We ran r2SCAN+rVV10 on MoS2Te2W [#187] and found that its heat of formation is -0.52 eV atom⁻¹.
When Mo2Rh9V [#123] is calculated with DFT (r2SCAN), the ρλ along the worst axis is 9.97 ×10⁻¹⁶ Ω m².
We ran DFT (r2SCAN) on Sr4Mg3F14 [P-62m] and found that its CBM effective mass is 0.55 m_e.
When AlC2GaMn4 [#187] is calculated with DFT (r2SCAN), the magnetic moment per atom is 0.00 μB per atom.
We ran DFT (r2SCAN) on ZrIn2Al [P4/mmm] and found that its volume per atom is 20.6 Å³/atom.
When Sr2MgCu4Sn3 [P-4m2] is calculated with DFT (r2SCAN), the Sr-4d N(EF) per eV per Sr atom is 0.58, the Cu-3d N(EF) per eV per Cu atom is 0.10, the Sn-5s N(EF) per eV per Sn atom is 0.034 and the Sn-5p N(EF) per eV per Sn atom is 0.53.
We ran DFT (r2SCAN) on Co2HfIr [#123] and found that its heat of formation is -0.39 eV atom⁻¹.
We ran DFT (r2SCAN) on B4Ta3V3 [#38] and found that its ε2^inter(3 eV) is 17 and its ε2^inter(5 eV) is 12.
When Li3Hg [Fm-3m] is calculated with DFT (r2SCAN), the C11 is 29.4 GPa, the C12 is 26.0 GPa and the C44 is 21.1 GPa.
When AlPtScZn [#216] is calculated with DFT (r2SCAN), the rigidity modulus is 38.5 GPa, the E is 105 GPa, the Poisson's coefficient ν is 0.37, the ρ_calc is 8.68 g/cc, the modulus of hydrostatic compression is 134 GPa and the universal anisotropy index (5G_V/GR + KV/KR − 6) is 2.7.
When K2UGeTe4 [P2/m] is calculated with r2SCAN+rVV10 shifted to the HSE06 gap, the RI at 589 nm (close to the ab-plane normal) is 2.73, the real part of the refractive index at 589 nm with the electric field 4° off the a axis is 3.48 and the RI at 589 nm (along b) is 3.76.
We ran DFT (r2SCAN) on IrPdIn2 [P4/mmm] and found that its ρλ along the worst axis is 16.7 ×10⁻¹⁶ Ω m².
When K3Lu(PO4)2 [P-3] is calculated with DFT (r2SCAN), the mean Bader basin volume V_Bader of K is 18.9 Å3, the mean Bader basin volume V_Bader of Lu is 11.8 Å3, the mean Bader basin volume V_Bader of P is 2.8 Å3 and the mean Bader basin volume V_Bader of O is 16.4 Å3.
When CaLa2ScSe4 [P2/m] is calculated with r2SCAN+rVV10, the ρλ along the worst axis is 19.3 ×10⁻¹⁶ Ω m².
When Al4Cu15Si [#123] is calculated with DFT (r2SCAN), the 3d orbital population per Cu atom (occupied states) is 9.7, the centroid of the occupied Cu 3d PDOS (EF = 0) is -3.58 eV, the 3p orbital population per Al atom (occupied states) is 2.7, the centroid of the occupied Al 3p PDOS (EF = 0) is -4.16 eV, the 3p orbital population per Si atom (occupied states) is 3.4 and the centroid of the occupied Si 3p PDOS (EF = 0) is -4.42 eV.
When CaCuGa5 [#123] is calculated with DFT (r2SCAN), the Ca-3d N(EF) per eV per Ca atom is 0.28, the Cu-3d N(EF) per eV per Cu atom is 0.14, the Ga-4s N(EF) per eV per Ga atom is 0.091 and the Ga-4p N(EF) per eV per Ga atom is 0.30.
We ran r2SCAN+U on Ac2CrMgO6 [#14] and found that its dNN(Cr–O) is 1.89 Å, its dNN(Mg–O) is 2.02 Å and its dNN(Ac–O) is 2.61 Å.
When C5H6CdCl3N3O2 [#15] is calculated with hybrid DFT (HSE06), the calculated direct gap Eg^dir is 3.37 eV and the calculated E_gap with SO coupling is 3.37 eV.
We ran r2SCAN+U+rVV10 on Cl8Pb3V [#21] and found that its magnetic moment per atom is 0.25 μB per atom.
We ran r2SCAN+rVV10 on Au2ClORb5 [#71] and found that its heat of formation is -0.92 eV atom⁻¹.
When Ca2Rh3P3 [Pmmn] is calculated with DFT (r2SCAN), the mean atoms-in-molecules (AIM) charge on Ca is 1.41 e, the mean atoms-in-molecules (AIM) charge on Rh is -0.43 e and the mean atoms-in-molecules (AIM) charge on P is -0.51 e.
When GeO6Pb2Ti [#99] is calculated with r2SCAN shifted to the HSE06 gap, the refractive index perpendicular to the c axis at 589 nm is 2.41 and the c-axis refractive index at 589 nm is 2.36.
When Ga9LaRh2 [#191] is calculated with DFT (r2SCAN), the absorption cross section per unit volume of a small sphere in water from 400 to 700 nm is 10 μm²/μm³ and the absorption cross section per unit volume of a small sphere in water from 700 to 1350 nm is 2.4 μm²/μm³.
We ran DFT (r2SCAN) on Ni4Cu3Ga2 [P-3m1] and found that its Re εr at 633 nm wavelength is -6.9 and its imaginary relative permittivity (2nk) at 633 nm is 14.